DFT results

According to PBEsol on HSE06 geometries, As at the N position adjacent to Zn at the Ga position (As_N–Zn_Ga) in hexagonal GaN (charge 0, spin 1/2, about Cs symmetry, nucleus: Zn with 3 N at 1.96 Å and 1 As at 2.37 Å, part of the defect, 2.37 Å from the atom with the most spin) (remark: the isotropic part lacks core polarization) has an isotropic hyperfine coupling constant of ⁶⁷Zn of -14.2 MHz and a ⁶⁷Zn anisotropic hyperfine constant b (A∥ = a + 2b) of 11.5 MHz.
According to r2SCAN on HSE06 geometries, Ag at the Zn position adjacent to an O vacancy (Ag_Zn–V_O) in zincite (ZnO) (charge +2, spin 1/2, about Cs symmetry, nucleus: Zn with 4 O at 1.96 to 1.98 Å, 3.52 Å from the atom with the most spin) (remark: the isotropic part lacks core polarization) has an isotropic hyperfine coupling constant of ⁶⁷Zn of -6.86 MHz and a ⁶⁷Zn anisotropic hyperfine constant b (A∥ = a + 2b) of 1.21 MHz.
At the HSE06 level, Ga at the Al position adjacent to Zn at the Al position (Ga_Al–Zn_Al) in wurtzite AlN in P63mc (charge +1, spin 1, about Cs symmetry, nucleus: Zn with 4 N at 1.92 to 2.15 Å, part of the defect, 2.15 Å from the atom with the most spin) (remark: the isotropic part lacks core polarization) shows an isotropic hyperfine coupling constant of ⁶⁷Zn of -68.1 MHz and a ⁶⁷Zn anisotropic hyperfine constant b (A∥ = a + 2b) of -2.15 MHz.
At the HSE06 level, Ge on Ga's site next to Zn on Ga's site in β-Ga2O3 in C2/m (charge +1, spin 1/2, on the Ga site with 4 O at a mean 1.84 Å and the Ga site with 4 O at a mean 1.84 Å, about C1 symmetry, nucleus: Zn with 4 O at 1.87 to 2.01 Å, part of the defect, 2.01 Å from the atom with the most spin) (remark: the isotropic part lacks core polarization) shows an isotropic hyperfine coupling constant of ⁶⁷Zn of -12.4 MHz and a ⁶⁷Zn anisotropic hyperfine constant b (A∥ = a + 2b) of -1.30 MHz.